* La₃Cu₂Ag (P-3m1): r2SCAN ħω_p 4.60 eV, square root of the mean-square Fermi velocity 5.50 ×10⁵ m/s, interconnect figure of merit ρλ 13.3 ×10⁻¹⁶ Ω m², smallest intraband plasma frequency 4.36 eV, highest plasma frequency ω_p in any direction 4.72 eV, ρλ product along the best axis 12.5 ×10⁻¹⁶ Ω m²
* SrPdAu₄ (F-43m): r2SCAN ħω_p 4.46 eV, square root of the mean-square Fermi velocity 8.43 ×10⁵ m/s, interconnect figure of merit ρλ 21.0 ×10⁻¹⁶ Ω m²
* InHf₄Te₈ (R-3m): r2SCAN+rVV10 ħω_p 2.14 eV, square root of the mean-square Fermi velocity 4.05 ×10⁵ m/s, interconnect figure of merit ρλ 45.6 ×10⁻¹⁶ Ω m², smallest intraband plasma frequency 0.63 eV, highest plasma frequency ω_p in any direction 2.58 eV, ρλ product along the best axis 31.7 ×10⁻¹⁶ Ω m²
* Er₂Re₃Si₅ (P4/mnc): r2SCAN ħω_p 2.04 eV, square root of the mean-square Fermi velocity 2.68 ×10⁵ m/s, interconnect figure of merit ρλ 34.6 ×10⁻¹⁶ Ω m², smallest intraband plasma frequency 1.26 eV, highest plasma frequency ω_p in any direction 3.06 eV, ρλ product along the best axis 16.7 ×10⁻¹⁶ Ω m²